First-principles data

Formula & Space group & Case & Method & Remark & Result \\
\hline
K$_3$Ag$_3$As$_2$ & R$\bar{3}$m, #166 & - & LAK & - & conduction-band effective mass 0.32 m_0 \\
CuHfNS & R-3m & I substituting for S, 1 in 8 & DFT-LDA & doubtful: it includes the strain energy of another functional's geometry & substitution energy 1.74 eV \\
MnFe$_2$Co$_8$Ni (010) & Cmm2, #35 & 15.7-Å-thick slab & r2SCAN meta-GGA & - & vacuum work function 4.46 eV \\
Ta$_5$W$_4$Ru (110) & P4/mmm, #123 & 6.8-Å-thick slab & SevenNet-0 (machine-learned potential) & - & surface energy γ 2.94 J m-2 \\